Ti2MnNiSi2 (P21/m)
functional: r2SCAN+rVV10
B_0: 158 GPa

Co3Ni4B3 (No. 186)
functional: r²SCAN
B_0: 228 GPa

Sc6Ir16Si7 (No. 225)
functional: r²SCAN
B_0: 237 GPa

RhPtZn2 (No. 123)
functional: r²SCAN
B_0: 198 GPa

Y4InN5 (No. 87)
functional: r²SCAN
B_0: 168 GPa

ZrNb2Fe4Ni (No. 160)
functional: r²SCAN
B_0: 162 GPa

RbTiTe2 (No. 15)
functional: r²SCAN
B_0: 13 GPa

CrMoN2 (P-1)
functional: r²SCAN
B_0: 295 GPa

MoBeB (No. 194)
functional: r²SCAN
B_0: 263 GPa

KTa36W4Te10 (I4/m), no spin
functional: r²SCAN
B_0: 42 GPa

Hf20Zr6CoC27 (No. 225)
functional: r²SCAN
B_0: 240 GPa

CoSO3·5H2O (No. 1)
functional: r2SCAN+rVV10
B_0: 38 GPa

Li2NiMn(PO4)2 (No. 11)
functional: r2SCAN+U
B_0: 100 GPa

Ca9Sn3O2 (No. 164)
functional: r²SCAN
B_0: 49 GPa

CuTiMoS4 (Imma)
functional: r²SCAN
B_0: 98 GPa

Sr2CoN2 (No. 139)
functional: r²SCAN
B_0: 76 GPa

CuMg3O4 (No. 65)
functional: r2SCAN+U
B_0: 163 GPa

epsilon-Fe2N
functional: r²SCAN
B_0: 171 GPa
expt.: Fe2N (ζ, Pbcn): bulk modulus = 162 GPa

TiCr3B8 (R3m), no spin
functional: r²SCAN
B_0: 288 GPa

BeB9O13(OH)3 (No. 1)
functional: r²SCAN
B_0: 153 GPa

Cd2PCl (No. 115)
functional: r2SCAN+rVV10
B_0: 41 GPa

RbAgFeF6 (No. 66)
functional: r2SCAN+U
B_0: 62 GPa

HfVB4 (No. 55)
functional: r²SCAN
B_0: 258 GPa

Hf2Zr2Mn6InGa (P-3m1)
functional: r²SCAN
B_0: 91 GPa

Mn22IrB6 (No. 225)
functional: r²SCAN
B_0: 124 GPa

GeBAsO6 (No. 9)
functional: r²SCAN
B_0: 56 GPa

CaMnSn (P-62m)
functional: r²SCAN
B_0: 51 GPa

Mn3Pt (P63/mmc)
functional: r²SCAN
B_0: 120 GPa
expt.: Mn3Pt (Pm-3m): bulk modulus = 111 GPa

SrTcO3 (No. 62)
functional: r²SCAN
B_0: 187 GPa

NaNbO3 (No. 15)
functional: r²SCAN
B_0: 52 GPa
expt.: NaNbO3 (Pbcm): bulk modulus = 157.5 GPa (298 K)

Fe3Ti2N3 (No. 139)
functional: r²SCAN
B_0: 144 GPa

MoFe3Al6Si2 (No. 123)
functional: r²SCAN
B_0: 143 GPa